GeO2, (001) film, approximately 7 Å thick, with Hf on the outermost Ge sites; PBE; average nearest-neighbour interatomic distance: 1.903 angstrom; geometric thickness (center to center of the outermost atoms): 5.979 angstrom; first-neighbor distance from a substitutional site to the film's host atoms: 1.957 angstrom
CdHgZnTe3 in Imm2, (010) surface, 6.7 Å thin film; PBEsol; calculated energy band gap: 1.19 eV